First-principles data

Crystal	System	Theory	Remark	Result
acid-mediated (H3O⁺) hydrolytic rupture of the Ge–O bond in the oxidized-SiGe model compound GeF3-OSiH3 in water	3 further explicit waters, etchant at 1 mol/L, associative path	ωB97M-V/SMD//B3LYP-D4	this method missed its lab check	free energy of intermediate 1 (adduct) at 25 °C with respect to the separated reactants 17.7 kJ mol⁻¹; ΔG_TS2 relative to the free reactants (Ge-O bond forming, T = 25 °C) 19.8 kJ mol⁻¹; Gibbs free energy change from the separated reactants to the second intermediate, an adduct, at 25 °C -6.4 kJ mol⁻¹; ΔG‡ for H transfer via TS3 measured from the separated reactants at 25 °C 13.2 kJ mol⁻¹; Gibbs free energy of the third intermediate (adduct) relative to the separated reactants at 25 °C -4.5 kJ mol⁻¹; free energy of the adduct INT4 relative to the isolated reactants at 25 °C 2.6 kJ mol⁻¹
reaction of HF with GeF3–OSiH3 (model compound for oxidized SiGe) that cleaves the Ge–O linkage in aqueous solution	3 further explicit waters, etchant at 1 mol/L, associative path	PBE0-D3(BJ)/SMD//B3LYP-D4	this method missed its lab check	free energy of intermediate 1 (adduct) at 25 °C with respect to the separated reactants -23.1 kJ mol⁻¹; ΔG(TS2, Ge–O formation + H transfer) vs. separated reactants at 25 °C -11.1 kJ mol⁻¹
the aqueous cleavage of the Si-O bond of Si(OH)2F-OH by H3PO4	3 further explicit waters, etchant at 1 mol/L, associative path	ωB97M-V/C-PCM//B3LYP-D4	this method missed its lab check	free energy of intermediate 1 (adduct) at 25 °C with respect to the separated reactants 12.4 kJ mol⁻¹
Si–Si bond breaking by F⁻ attack on Si(OH)3-SiH2OH in water (cluster model for Si)	3 further explicit waters, etchant at 1 mol/L, associative path	DLPNO-CCSD(T)/CBS//B3LYP-D4 plus ωB97M-V/SMD solvation	this method missed its lab check	free energy of intermediate 1 (adduct) at 25 °C with respect to the separated reactants 23.0 kJ mol⁻¹; ΔG‡ for H transfer via TS3 measured from the separated reactants at 25 °C 37.5 kJ mol⁻¹
wet-etch step in which H3PO4 in water breaks the Al-Sb bond of the AlSb cluster model Al(OH)2(H2O)-SbH2	3 further explicit waters, etchant at 1 mol/L, a path on which the metal first binds the new group	LC-ωPBE-D3(BJ)/SMD//B3LYP-D4	this method missed its lab check; includes the metal's uptake of water; the metal may hold too few waters	ΔG of the first intermediate (bond unbroken, new non-aqua ligand on the metal) vs. separated reactants at 25 °C -44.9 kJ mol⁻¹; free energy of the second transition state (Al–Sb bond breaking) relative to the isolated reactants at 25 °C -12.9 kJ mol⁻¹; Gibbs energy of the second intermediate relative to the separated reactants (with the bond broken and a new group other than water on the metal, 25 °C) -44.7 kJ/mol; ΔG‡ for H transfer via TS3 measured from the separated reactants at 25 °C -41.9 kJ mol⁻¹